Computed values

We ran r2SCAN meta-GGA on the rhombohedral GaF3 (10-10) surface (5.8 Å film) and found that its electron affinity χ is 5.1 eV.
When Ta2VO6 [P4_2/mnm] is calculated with PBEsol+DMFT (remark: not the ground state), the largest persistent d-electron local moment in the paramagnet is 2.895 μB and the largest equal-time local magnetic moment of any d shell is 2.995 μB.
When a neutral Nb-on-Hf antisite (site 2 of 2) in Hf3ZrNb2N6 [P-6m2] (48-atom cell, from the pure elements) is calculated with PET-MAD-S 1.6 (machine-learned potential), the E_form is 0.9 eV.
We ran r2SCAN+D3(BJ) on Ca2LaZn2Ga2 [R-3m] (remark: doubtful: it includes the strain energy of another functional's geometry) and found that its E_f is -0.5 eV/atom.
When Sn2Ge3Si7 [Pm] is calculated with r2SCAN meta-GGA, the lattice parameter a is 5.691 Å, the lattice constant b is 4.017 Å and the lattice parameter c is 12.04 Å.
When Ni-site Ru (Ru_{Ni}) in ilmenite-type NiTiO3 (1 in 8) is calculated with r2SCAN meta-GGA (remark: not the ground state), the theoretical largest energy gap near the Fermi level is 0.910 eV and the theoretical energy gap between occupied and unoccupied states is 0.869 eV.
We ran PET-OMAD-S (machine-learned potential) on Mg substituting for In in La4InGa2 [R-3m] (1 in 4) and found that its ΔE_sub is 0.6 eV.
When a neutral Ga vacancy defect (Vac_{Ga}) (site 4 of 4) in In2Ga2Se3Te [Pm] (32-atom cell, from the pure elements) is calculated with PET-OMat-S+D3(BJ) (machine-learned potential), the E_form is 1.6 eV.
When the (001) surface of GdNbO4 [I41/a] (11.0 Å film) is calculated with r2SCAN meta-GGA (remark: doubtful: it includes the strain energy of another functional's geometry), the surface energy is 0.9 J/m2.
When Al-site Ga (Ga_{Al}) (site 1 of 3) in CuAl5 [P4/mmm] (1 in 20) is calculated with DFT (PBEsol), the ΔE_sub is 0.0 eV.
We ran r2SCAN meta-GGA on the RuPtAl4 (11-20) surface [R-3m] (8.3 Å film) and found that its mean nearest-neighbour (NN) spacing is 2.468 Å, its slab thickness d between the centres of the outermost atoms is 6.282 Å and its minimum interatomic distance is 2.429 Å.
When a (010) film of MgCdZnTe3 (about 9 Å thick (on the ordered crystal's own axes)) is calculated with DFT (PBEsol), the electron affinity χ is 3.5 eV.
When Mg4FeRh5 [P4/mmm] is calculated with MACE-MPA-0 (machine-learned potential), the polycrystalline shear modulus in the Voigt-Reuss-Hill approximation is 63.30 GPa, the Hill-averaged Young's modulus is 162.3 GPa, the elastic stiffness constant C11 is 197.4 GPa, the elastic stiffness constant C12 is 91.18 GPa, the elastic stiffness constant C13 is 93.10 GPa and the elastic stiffness constant C33 is 169.9 GPa.
When a neutral Nb vacancy defect (Vac_{Nb}) (site 3 of 3) in Nb2TiC3 [C2/m] (36-atom cell, from the pure elements) is calculated with r2SCAN+SOC (remark: doubtful: it includes the strain energy of another functional's geometry), the E_form is 5.4 eV.
When Ta-site Pd (Pd_{Ta}) in L12 TaRh3 [Pm-3m] (1 in 8) is calculated with HSE06 hybrid DFT, the ΔE_sub is 4.0 eV.
We ran DFT (PBEsol) on Sr2Bi2O2S3 [C2/m] and found that its effective mass of electrons is 0.40 m_0.